First-principles data

At the r2SCAN level, In3Al2P2Sb3 (R3m) shows a V/N of 29.0 Å³/atom.
At the LAK level, BaRhO6Cl (P312) shows a calculated lowest direct bandgap of 1.664 eV.
At the MS1 level, Nb2MnFeIr2Al2 (P-4m2) (+1.5% (001) biaxial strain, out-of-plane dimension fixed) shows a magnetization M of 0.12 μB per atom.
At the SevenNet-l3i5 (machine-learned potential) level, TiMnSb (P4/nmm) shows a Hill shear modulus of 25.90 GPa, an isotropic Young's modulus in the Voigt–Reuss–Hill (VRH) scheme of 72.78 GPa, an elastic constant C11 of 194.0 GPa, an elastic constant C12 of 93.48 GPa, an elastic constant C13 of 102.7 GPa and an elastic constant C33 of 166.4 GPa.
According to r2SCAN+D3(BJ), PNO2F6 (C2/m) has a V/N of 11.3 Å³/atom.
According to EAM (force field), FeNiCo16 (C2/m) has a V/N of 11.2 Å³/atom.
At the HSE06 level, RbPbBi (P63mc) (+3% biaxial strain in the (11-20) plane) shows a lattice parameter a of 4.795 Å, a unit-cell parameter c of 13.85 Å, a mass density of 6.195 g/cc, a mean NN distance of 3.307 Å, a minimum first-shell distance around Bi of 3.082 Å and a distance from bismuth to the furthest atom in its first coordination sphere of 3.130 Å.
At the r2SCAN level, Hf2V2CN3 (Cmmm) shows an E_form of -1.41 eV atom⁻¹.